DFT results

Boltzmann transport with scattering in proportion to the density of states (r2SCAN's bands fitted to HSE06's, with spin-orbit coupling) gives ScSb3Te6 (R-3m) (temperature: 900, bands: hse06) an undoped Seebeck coefficient at 900 K (scattering rate proportional to the DOS) of -216 uV/K.